Computed values

Formula & System & Theory & Remark & Result \\
\hline
the aqueous cleavage of the Ge-O bond of GeH2(SiH3)-OH (a cluster model of SiGe) by water & 3 further explicit waters, in pure water, associative path & LC-ωPBE-D3(BJ)/SMD//B3LYP-D4 & this method missed its lab check & Gibbs energy of the reactant complex relative to the separated reactants (25 °C) 15.1 kJ/mol; Gibbs energy of the intermediate relative to the separated reactants (adduct, 25 °C) 104.0 kJ/mol; Gibbs energy of the product complex relative to the separated reactants (25 °C) 14.0 kJ/mol \\
aqueous Si(OH)$_3$-F + OH⁻ reaction (Si-F bond broken) & 4 further explicit waters, etchant at 1 mol/L, associative path & PBE0-D3(BJ)/SMD//B3LYP-D4 & this method missed its lab check & Gibbs energy of the reactant complex relative to the separated reactants (25 °C) -25.8 kJ/mol; Gibbs energy of the first transition state relative to the separated reactants (Si-O forms and 2 H transfers, 25 °C) 21.4 kJ/mol; Gibbs energy of the intermediate relative to the separated reactants (adduct, 25 °C) -14.9 kJ/mol; Gibbs energy of the second transition state relative to the separated reactants (Si-F breaks, 25 °C) 1.1 kJ/mol; Gibbs energy of the product complex relative to the separated reactants (25 °C) -41.7 kJ/mol \\
aqueous cleavage of the Si-O bond of Si(C(CH3)3)(CH3)2-OSiH3 (a cluster model of a silylated oxide or low-k film) by water & 3 further explicit waters, in pure water, direct path with no adduct & LC-ωPBE-D3(BJ)/SMD//B3LYP-D4 & this method missed its lab check & Gibbs energy of the reactant complex relative to the separated reactants (25 °C) 18.5 kJ/mol; Gibbs energy of the transition state relative to the separated reactants (Si-O forms, Si-O breaks and 4 H transfers, 25 °C) 164.1 kJ/mol; Gibbs energy of the product complex relative to the separated reactants (25 °C) 28.3 kJ/mol \\
the aqueous cleavage of the Si-O bond of Si(OH)3-OH by water & 2 further explicit waters, in pure water, associative path & r2SCAN-D4/SMD//B3LYP-D4 & this method missed its lab check & Gibbs energy of the reactant complex relative to the separated reactants (25 °C) 7.4 kJ/mol; Gibbs energy of the intermediate relative to the separated reactants (adduct, 25 °C) 82.4 kJ/mol; Gibbs energy of the product complex relative to the separated reactants (25 °C) 6.0 kJ/mol \\
the aqueous cleavage of the Si-N bond of Si(NH2)2-NH in the ring Si(NH2)2NH(SiH2NH)3 (a cluster model of silicon nitride) by OH⁻ & 3 further explicit waters, etchant at 1 mol/L, associative path & LC-ωPBE-D3(BJ)/SMD//B3LYP-D4 & this method missed its lab check & Gibbs energy of the reactant complex relative to the separated reactants (25 °C) 29.4 kJ/mol; Gibbs energy of the first transition state relative to the separated reactants (Si-O forms, 25 °C) 67.4 kJ/mol; Gibbs energy of the intermediate relative to the separated reactants (adduct, 25 °C) 30.8 kJ/mol; Gibbs energy of the second transition state relative to the separated reactants (Si-N breaks and H transfer, 25 °C) 71.5 kJ/mol; Gibbs energy of the product complex relative to the separated reactants (25 °C) -16.6 kJ/mol \\
aqueous-phase H$_3$O⁺-promoted hydrolysis of the Si–O linkage in Si(OH)$_3$-OH & no further explicit waters, etchant at 1 mol/L, associative path & DLPNO-CCSD(T)/CBS//B3LYP-D4 plus ωB97M-V/SMD solvation & this method missed its lab check; with so few waters the separated reactants lie too high, so the etchant seems too reactive & Gibbs energy of the reactant complex relative to the separated reactants (25 °C) 1.4 kJ/mol; Gibbs energy of the first transition state relative to the separated reactants (Si-O forms, 25 °C) 48.2 kJ/mol; Gibbs energy of the intermediate relative to the separated reactants (adduct, 25 °C) 28.0 kJ/mol; Gibbs energy of the second transition state relative to the separated reactants (Si-O breaks, 25 °C) 47.4 kJ/mol; Gibbs energy of the product complex relative to the separated reactants (25 °C) 1.9 kJ/mol \\
H$_3$PO$_4$-mediated Si–O bond scission in the SiO$_2$ model cluster Si(OH)$_3$-OSiH$_3$ in water & 3 further explicit waters, etchant at 1 mol/L, associative path & r2SCAN-D4/SMD//B3LYP-D4 & this method missed its lab check & Gibbs energy of the reactant complex relative to the separated reactants (25 °C) 4.8 kJ/mol \\
the aqueous cleavage of the Si-O bond of Si(OH)2F-OSiH3 (a cluster model of SiO2) by water & 2 further explicit waters, in pure water, associative path & LC-ωPBE-D3(BJ)/SMD//B3LYP-D4 & this method missed its lab check & Gibbs energy of the reactant complex relative to the separated reactants (25 °C) 10.7 kJ/mol; Gibbs energy of the first transition state relative to the separated reactants (Si-O forms, 25 °C) 43.6 kJ/mol; Gibbs energy of the first intermediate relative to the separated reactants (adduct, 25 °C) 37.7 kJ/mol; Gibbs energy of the second intermediate relative to the separated reactants (adduct, 25 °C) 61.3 kJ/mol; Gibbs energy of the third intermediate relative to the separated reactants (adduct, 25 °C) 51.1 kJ/mol; Gibbs energy of the fourth transition state relative to the separated reactants (Si-O breaks, 25 °C) 54.5 kJ/mol \\
OH⁻-mediated Si–O bond scission in the SiO$_2$ model cluster Si(OSiH$_3$)(OH)$_2$-OSiH$_3$ in water & 6 further explicit waters, etchant at 1 mol/L, associative path & ωB97M-V/C-PCM//B3LYP-D4 & this method missed its lab check & Gibbs energy of the reactant complex relative to the separated reactants (25 °C) -22.9 kJ/mol; Gibbs energy of the first transition state relative to the separated reactants (Si-O forms and H transfer, 25 °C) 40.1 kJ/mol; Gibbs energy of the intermediate relative to the separated reactants (adduct, 25 °C) 3.1 kJ/mol; Gibbs energy of the second transition state relative to the separated reactants (Si-O breaks, 25 °C) 26.7 kJ/mol; Gibbs energy of the product complex relative to the separated reactants (25 °C) -17.4 kJ/mol \\
aqueous W-O scission with F⁻ as the etching species (WO$_2$(OH)-OWO$_2$OH cluster for WO$_3$) & 3 further explicit waters, etchant at 1 mol/L, a path on which the metal first binds the new group & LC-ωPBE-D3(BJ)/SMD//B3LYP-D4 & this method missed its lab check; includes the metal's uptake of water; the metal may hold too few waters; forms with a further bridge, which can be much lower, were left out & Gibbs energy of the reactant complex relative to the separated reactants (25 °C) -43.6 kJ/mol; Gibbs energy of the first transition state relative to the separated reactants (W-F forms, 25 °C) -34.8 kJ/mol; Gibbs energy of the intermediate relative to the separated reactants (with the bond whole and a new group other than water on the metal, 25 °C) -72.2 kJ/mol; Gibbs energy of the product complex relative to the separated reactants (25 °C) -46.6 kJ/mol \\
aqueous oxidation of the Si-H bond of SiH2(NH2)-H (a cluster model of hydrogen-rich nitride or polysilazane) by peracetic acid & 3 further explicit waters, etchant at 1 mol/L, multistep oxidation & LC-ωPBE-D3(BJ)/SMD//B3LYP-D4 & this method missed its lab check & Gibbs energy of the reactant complex relative to the separated reactants (25 °C) 19.5 kJ/mol; Gibbs energy of the intermediate relative to the separated reactants (adduct, 25 °C) -22.5 kJ/mol; Gibbs energy of the second transition state relative to the separated reactants (H-O forms, Si-H breaks and O-O breaks, 25 °C) 60.4 kJ/mol; Gibbs energy of the product complex relative to the separated reactants (25 °C) -461.9 kJ/mol \\
aqueous Ti-O scission with F⁻ as the etching species (Ti(OH)$_3$-OTi(OH)$_3$ cluster for TiO$_2$) & 1 further explicit water, etchant at 1 mol/L, a path on which the metal first binds the new group & PBE0-D3(BJ)/SMD//B3LYP-D4 & this method missed its lab check; includes the metal's uptake of water; the metal may hold too few waters; with so few waters the separated reactants lie too high, so the etchant seems too reactive; forms with a further bridge, which can be much lower, were left out & Gibbs energy of the reactant complex relative to the separated reactants (25 °C) -36.6 kJ/mol; Gibbs energy of the first transition state relative to the separated reactants (Ti-F forms, 25 °C) -12.7 kJ/mol; Gibbs energy of the intermediate relative to the separated reactants (with the bond whole and a new group other than water on the metal, 25 °C) -55.3 kJ/mol; Gibbs energy of the second transition state relative to the separated reactants (Ti-O breaks, 25 °C) -8.8 kJ/mol; Gibbs energy of the product complex relative to the separated reactants (25 °C) -26.2 kJ/mol \\
Si–O bond cleavage in Si(OSiH$_3$)$_2$(OH)-OH (a cluster model of SiO$_2$) by aqueous F⁻ in the presence of NH$_4$⁺ & 3 further explicit waters, etchant at 1 mol/L, its parts already together, associative path & ωB97M-V/C-PCM//B3LYP-D4 & this method missed its lab check & Gibbs energy of the reactant complex relative to the separated reactants (25 °C) 7.7 kJ/mol; Gibbs energy of the first transition state relative to the separated reactants (Si-F forms, 25 °C) 41.1 kJ/mol; Gibbs energy of the first intermediate relative to the separated reactants (adduct, 25 °C) 20.9 kJ/mol; Gibbs energy of the second transition state relative to the separated reactants (2 H transfers, 25 °C) 58.1 kJ/mol; Gibbs energy of the second intermediate relative to the separated reactants (adduct, 25 °C) 48.7 kJ/mol; Gibbs energy of the third intermediate relative to the separated reactants (adduct, 25 °C) 50.0 kJ/mol \\
oxidation in aqueous solution of the Si-Si bond in SiH(OH)-Si on an edge of a ten-silicon-atom cage capped with H, mimicking a (100) face, by H$_2$O$_2$ together with F⁻ ions & 3 further explicit waters, etchant at 1 mol/L, its parts already together, multistep oxidation & LC-ωPBE-D3(BJ)/SMD//B3LYP-D4 & this method missed its lab check & Gibbs energy of the reactant complex relative to the separated reactants (25 °C) 6.9 kJ/mol; Gibbs energy of the first transition state relative to the separated reactants (Si-O forms and 2 H transfers, 25 °C) 63.1 kJ/mol; Gibbs energy of the intermediate relative to the separated reactants (adduct, 25 °C) 58.4 kJ/mol; Gibbs energy of the second transition state relative to the separated reactants (Si-O forms, Si-Si breaks, O-O breaks and 2 H transfers, 25 °C) 79.2 kJ/mol; Gibbs energy of the product complex relative to the separated reactants (25 °C) -478.5 kJ/mol \\
water-induced splitting of the Si–N linkage of SiF$_3$-N(SiH$_3$)$_2$ (a molecular model of silicon nitride) in aqueous media & no further explicit waters, etchant at 1 mol/L, associative path & DLPNO-CCSD(T)/CBS//B3LYP-D4 plus ωB97M-V/SMD solvation & this method missed its lab check & Gibbs energy of the reactant complex relative to the separated reactants (25 °C) 21.3 kJ/mol; Gibbs energy of the first transition state relative to the separated reactants (Si-O forms, 25 °C) 31.0 kJ/mol; Gibbs energy of the first intermediate relative to the separated reactants (adduct, 25 °C) 30.9 kJ/mol; Gibbs energy of the second transition state relative to the separated reactants (H transfer, 25 °C) 124.5 kJ/mol; Gibbs energy of the second intermediate relative to the separated reactants (adduct, 25 °C) 9.5 kJ/mol; Gibbs energy of the third transition state relative to the separated reactants (Si-N breaks, 25 °C) 13.2 kJ/mol \\
Si-P bond breaking in the cluster Si(OH)$_3$-PH$_2$, modelling phosphorus-doped silicon, by HF$_2$⁻ in aqueous solution & 3 further explicit waters, etchant at 1 mol/L, associative path & DLPNO-CCSD(T)/CBS//B3LYP-D4 plus ωB97M-V/SMD solvation & this method missed its lab check & Gibbs energy of the reactant complex relative to the separated reactants (25 °C) 12.8 kJ/mol; Gibbs energy of the first transition state relative to the separated reactants (Si-F forms, 25 °C) 47.9 kJ/mol; Gibbs energy of the first intermediate relative to the separated reactants (adduct, 25 °C) 35.8 kJ/mol; Gibbs energy of the second transition state relative to the separated reactants (Si-P breaks, 25 °C) 42.2 kJ/mol; Gibbs energy of the second intermediate relative to the separated reactants (with the bond broken and a new group on the center, 25 °C) 23.2 kJ/mol; Gibbs energy of the third transition state relative to the separated reactants (H transfer, 25 °C) 30.9 kJ/mol \\
aqueous cleavage of the Si-Si bond of Si(OH)3-SiH2PH2 (a cluster model of phosphorus-doped silicon) by F⁻ & 3 further explicit waters, etchant at 1 mol/L, associative path & DLPNO-CCSD(T)/CBS//B3LYP-D4 plus ωB97M-V/SMD solvation & this method missed its lab check & Gibbs energy of the reactant complex relative to the separated reactants (25 °C) 15.8 kJ/mol; Gibbs energy of the first transition state relative to the separated reactants (Si-F forms, 25 °C) 43.1 kJ/mol; Gibbs energy of the intermediate relative to the separated reactants (adduct, 25 °C) 30.7 kJ/mol; Gibbs energy of the second transition state relative to the separated reactants (Si-Si breaks and H transfer, 25 °C) 42.6 kJ/mol; Gibbs energy of the product complex relative to the separated reactants (25 °C) -79.3 kJ/mol \\
aqueous cleavage of the Ge-Ge bond of Ge(OGeH3)(GeH3)2-GeH3 (a cluster model of germanium under its native oxide) by water & 3 further explicit waters, in pure water, associative path & LC-ωPBE-D3(BJ)/SMD//B3LYP-D4 & this method missed its lab check & Gibbs energy of the reactant complex relative to the separated reactants (25 °C) 6.5 kJ/mol; Gibbs energy of the first intermediate relative to the separated reactants (adduct, 25 °C) 142.1 kJ/mol; Gibbs energy of the second transition state relative to the separated reactants (Ge-Ge breaks, 25 °C) 155.8 kJ/mol; Gibbs energy of the second intermediate relative to the separated reactants (with the bond broken and a new group on the center, 25 °C) 145.4 kJ/mol; Gibbs energy of the product complex relative to the separated reactants (25 °C) 12.8 kJ/mol \\
cleavage of the Ge–Ge bond in Ge(GeH$_3$)(OH)$_2$-GeH$_3$ (Ge cluster model) by HF in aqueous solution & no further explicit waters, etchant at 1 mol/L, direct path with no adduct & ωB97M-V/C-PCM//B3LYP-D4 & this method missed its lab check & Gibbs energy of the reactant complex relative to the separated reactants (25 °C) -2.4 kJ/mol; Gibbs energy of the transition state relative to the separated reactants (Ge-F forms, Ge-Ge breaks and H transfer, 25 °C) 183.4 kJ/mol; Gibbs energy of the product complex relative to the separated reactants (25 °C) -23.8 kJ/mol \\
Si–N bond cleavage by F⁻ in the silicon nitride cluster model Si(NH$_2$)$_3$-NH$_2$ in aqueous solution & 4 further explicit waters, etchant at 1 mol/L, associative path & r2SCAN-D4/SMD//B3LYP-D4 & this method missed its lab check & Gibbs energy of the reactant complex relative to the separated reactants (25 °C) 13.7 kJ/mol; Gibbs energy of the first transition state relative to the separated reactants (Si-F forms, 25 °C) 47.1 kJ/mol; Gibbs energy of the first intermediate relative to the separated reactants (adduct, 25 °C) 32.6 kJ/mol; Gibbs energy of the second transition state relative to the separated reactants (H transfer, 25 °C) 28.8 kJ/mol; Gibbs energy of the second intermediate relative to the separated reactants (adduct, 25 °C) 16.2 kJ/mol; Gibbs energy of the third intermediate relative to the separated reactants (adduct, 25 °C) 16.9 kJ/mol \\
Si(OSiH$_3$)(SiH$_3$)$_2$-H + HF$_2$⁻ + NH$_4$⁺ (aq), Si-H bond cleavage (Si native oxide cluster model) & 3 further explicit waters, etchant at 1 mol/L, its parts already together, associative path & PBE0-D3(BJ)/SMD//B3LYP-D4 & this method missed its lab check & Gibbs energy of the reactant complex relative to the separated reactants (25 °C) 27.4 kJ/mol; Gibbs energy of the first transition state relative to the separated reactants (Si-F forms and 2 H transfers, 25 °C) 45.5 kJ/mol; Gibbs energy of the intermediate relative to the separated reactants (adduct, 25 °C) 43.2 kJ/mol; Gibbs energy of the second transition state relative to the separated reactants (Si-H breaks and H transfer, 25 °C) 61.9 kJ/mol; Gibbs energy of the product complex relative to the separated reactants (25 °C) -51.8 kJ/mol \\
aqueous cleavage of the Sn-O bond of Sn(CH3)(OH)2-OSn(OH)2CH3 (a cluster model of a tin-oxo resist) by oxalic acid & 3 further explicit waters, etchant at 1 mol/L, a path on which the metal first binds the new group & ωB97M-V/C-PCM//B3LYP-D4 & this method missed its lab check; includes the metal's uptake of water; the metal may hold too few waters; forms with a further bridge, which can be much lower, were left out & Gibbs energy of the reactant complex relative to the separated reactants (25 °C) -32.0 kJ/mol; Gibbs energy of the first transition state relative to the separated reactants (Sn-O forms, 25 °C) -8.2 kJ/mol; Gibbs energy of the first intermediate relative to the separated reactants (with the bond whole and a new group other than water on the metal, 25 °C) -45.8 kJ/mol; Gibbs energy of the second intermediate relative to the separated reactants (with the bond whole and a new group other than water on the metal, 25 °C) -93.5 kJ/mol; Gibbs energy of the third transition state relative to the separated reactants (Sn-O breaks, 25 °C) -57.6 kJ/mol; Gibbs energy of the product complex relative to the separated reactants (25 °C) -76.9 kJ/mol \\
aqueous cleavage of the Si-Sb bond of SiF3-SbH2 (a cluster model of antimony-doped silicon) by HF & 3 further explicit waters, etchant at 1 mol/L, associative path & PBE0-D3(BJ)/SMD//B3LYP-D4 & this method missed its lab check & Gibbs energy of the reactant complex relative to the separated reactants (25 °C) 32.7 kJ/mol; Gibbs energy of the first transition state relative to the separated reactants (Si-F forms and H transfer, 25 °C) 37.0 kJ/mol; Gibbs energy of the first intermediate relative to the separated reactants (adduct, 25 °C) 11.7 kJ/mol; Gibbs energy of the second transition state relative to the separated reactants (Si-O forms, 25 °C) 56.6 kJ/mol; Gibbs energy of the second intermediate relative to the separated reactants (adduct, 25 °C) 47.4 kJ/mol; Gibbs energy of the third transition state relative to the separated reactants (Si-Sb breaks and 2 H transfers, 25 °C) 66.6 kJ/mol \\
the aqueous cleavage of the Zn-O bond of Zn(OH)(H2O)2-OGa(OH)2(H2O) (a cluster model of an oxide of In, Ga, Zn or Sn, such as IGZO or ITO) by HF2⁻ & 3 further explicit waters, etchant at 1 mol/L, a path on which the metal first binds the new group & ωB97M-V/SMD//B3LYP-D4 & this method missed its lab check; includes the metal's uptake of water; the metal may hold too few waters; forms with a further bridge, which can be much lower, were left out & Gibbs energy of the reactant complex relative to the separated reactants (25 °C) -22.5 kJ/mol; Gibbs energy of the first transition state relative to the separated reactants (Zn-F forms, 25 °C) -3.1 kJ/mol; Gibbs energy of the first intermediate relative to the separated reactants (with the bond whole and a new group other than water on the metal, 25 °C) -33.8 kJ/mol; Gibbs energy of the second transition state relative to the separated reactants (Zn-F forms, 25 °C) -18.0 kJ/mol; Gibbs energy of the second intermediate relative to the separated reactants (with the bond whole and a new group other than water on the metal, 25 °C) -37.8 kJ/mol \\